Simulation summary

Crystal  Space group  Theory  Ti 3d projected DOS at the Fermi level (states/eV per Ti atom)  Pd 4d projected DOS at the Fermi level (states/eV per Pd atom)  Pt 5d projected DOS at the Fermi level (states/eV per Pt atom)
Pt4PdTi5  P4/mmm, tetragonal  DFT-r2SCAN  0.87  0.21  0.22